DFT (PBEsol) gives MoRuSi (space group F-43m) a volume of 15.9 Å³ per atom.